Calculated properties

YPaC2 (I41/amd) was studied in DFT-r2SCAN, where its misfit strain for the best symmetry-preserving match to diamond(001) equals 1.0 %, its area of the smallest commensurate cell on diamond(001) with at most 2% strain equals 25 Å², its epitaxial strain on diamond (001) (best simple symmetry-preserving lattice match) equals 1.0 % and its film strain on (001) diamond in the best-matching simple epitaxial relationship equals 1.0 %.
Within DFT-r2SCAN, YU2C3 (I4/mmm, tetragonal) is found to have a misfit strain for the best symmetry-preserving match to diamond(001) of 1.4 %, an area of the smallest commensurate cell on diamond(001) with at most 2% strain of 13 Å², an epitaxial strain on diamond (001) (best simple symmetry-preserving lattice match) of 1.4 % and a film strain on (001) diamond in the best-matching simple epitaxial relationship of 1.4 %.